| compound | space group | system | method | remark | result |
|---|---|---|---|---|---|
| V₈Zn | No. 139 | neutral B interstitial defect, 27-atom simulation cell, Zn-rich chemical potentials | DFT (LDA) | doubtful: it includes the strain energy of another functional's geometry | energy of formation 0.5 eV |
| laitakarite (Bi₄Se₃) | - | Bi-site Be (3-fold site), 1 out of 16 | SCAN0 | doubtful | total spin magnetic moment of the cell 0.000 Bohr magnetons; maximum local spin moment 0.000 Bohr magnetons |
| W₂Mo | No. 63 | (001)-oriented surface, 6.7 Å thick layer | DFT-PBEsol | - | surface energy 3.5 J/m2 |
| ZrAgAl | No. 194 | (112̄0)-oriented surface, 6.8 Å thick layer | DFT-r2SCAN | - | calculated energy gap 0.0 eV |